r2SCAN+U predicts that Ni5OF8 (P-1) has an energy relative to competing phases of 60 meV per atom.
r2SCAN gives TiTa6V12WS38 (P3) an energy relative to competing phases of 35 meV per atom and a total DOS at the Fermi energy of 0.00 per eV per atom.
r2SCAN gives Mn₂IrAu (P4/nmm) (remark: with spin-orbit coupling) an energy relative to competing phases of 52 meV per atom.
r2SCAN gives Hf₂NbCo₃ (R3̄m) (remark: with spin-orbit coupling) an energy relative to competing phases of 141 meV per atom.
r2SCAN predicts that Zr₅Sb₃N (P6₃/mcm) (remark: with spin-orbit coupling) has an energy relative to competing phases of 31 meV per atom.
r2SCAN predicts that HfFe₂Si₂ (I4/mmm) (remark: with spin-orbit coupling) has an energy relative to competing phases of 43 meV per atom.
r2SCAN predicts that MnPt₄Ga₂ (Ibam) (remark: with spin-orbit coupling) has an energy relative to competing phases of 131 meV per atom.
r2SCAN predicts that MgMo3Te4 (P-1) (remark: with spin-orbit coupling) has an energy relative to competing phases of 43 meV per atom.
r2SCAN+rVV10 gives Pd₄Pt₂Au₃Bi (I4/mmm) an energy relative to competing phases of 46 meV per atom and a total DOS at the Fermi energy of 0.41 per eV per atom.
r2SCAN gives Zr13Pd11Cu2Pb13 (R3) an energy relative to competing phases of 25 meV per atom and a total DOS at the Fermi energy of 0.20 per eV per atom.
r2SCAN+rVV10 gives RhZnSb (Fm3̄m) an energy relative to competing phases of 77 meV per atom and a total DOS at the Fermi energy of 0.60 per eV per atom.
r2SCAN predicts that Ni4SnGe (Pmn21) has an energy relative to competing phases of 91 meV per atom and a total DOS at the Fermi energy of 0.52 per eV per atom.
r2SCAN gives Gd₈Lu₄Al₁₇Si₃O₄₅N₃ (P1) an energy relative to competing phases of 25 meV per atom.
r2SCAN predicts that Ca₂YAu₂O₄Cl (P3̄m1) (remark: with spin-orbit coupling) has an energy relative to competing phases of 51 meV per atom.
r2SCAN predicts that Ta₂NbN₃ (P6̄2m) has an energy relative to competing phases of -6 meV per atom and a total DOS at the Fermi energy of 0.10 per eV per atom.
r2SCAN gives titanium monoboride (Cmcm) an energy relative to competing phases of 5 meV per atom and a total DOS at the Fermi energy of 0.46 per eV per atom.
r2SCAN+D4 gives GaTiTeSe₂Cl (P3̄m1) an energy relative to competing phases of 67 meV per atom.
r2SCAN+rVV10 predicts that Ba₃AuO₄ (Cmmm) (remark: with spin-orbit coupling) has an energy relative to competing phases of 62 meV per atom.
r2SCAN+rVV10 gives antiperovskite rubidium auride oxide (remark: with spin-orbit coupling) an energy relative to competing phases of 46 meV per atom.
r2SCAN gives NaSc₂Ti₄Nb₄N₁₁ (P3̄m1) an energy relative to competing phases of 33 meV per atom and a total DOS at the Fermi energy of 0.11 per eV per atom.
r2SCAN gives Hf2N2Po (Immm) (remark: with spin-orbit coupling) an energy relative to competing phases of 64 meV per atom.
r2SCAN+rVV10 predicts that NbXeF7 (P21/c) has an energy relative to competing phases of 16 meV per atom.
r2SCAN+rVV10 predicts that K₃Al₅Te₈ (C2) has an energy relative to competing phases of 70 meV per atom.
r2SCAN gives Sr₄La₂Bi₂Mg₃NiTa₄O₂₄ (P1̄) an energy relative to competing phases of 23 meV per atom.
r2SCAN+rVV10 gives Se2S7 (P31) an energy relative to competing phases of 38 meV per atom.
r2SCAN+rVV10 predicts that Ge₂ClF₃ (P2₁2₁2₁) has an energy relative to competing phases of 27 meV per atom.
r2SCAN+U gives IrVO₄ (P2₁) (remark: with spin-orbit coupling) an energy relative to competing phases of 33 meV per atom.
r2SCAN predicts that CsZr₄N₅ (R3̄m) has an energy relative to competing phases of 41 meV per atom.
r2SCAN gives FeCo₄Al₃ (Im3̄m) an energy relative to competing phases of 36 meV per atom and a total DOS at the Fermi energy of 0.37 per eV per atom.
r2SCAN predicts that Ba₄IrO₇ (P1̄) has an energy relative to competing phases of 1 meV per atom.
r2SCAN predicts that Nb₄MoO₁₃ (Pm) has an energy relative to competing phases of 18 meV per atom.
r2SCAN+rVV10 gives LaBi₆SbS₁₂ (P2₁/m) an energy relative to competing phases of 14 meV per atom.